DFT results

| formula | symmetry | functional | remark | energy of mixing from SrMgZn2F8 and SrMgZn2H8 in the Cmmm structure [meV/atom] |
|---|---|---|---|---|
| Zn2MgSrH7F | Amm2 | mBEEF | doubtful: it includes the strain energy of another functional's geometry | -13.23 |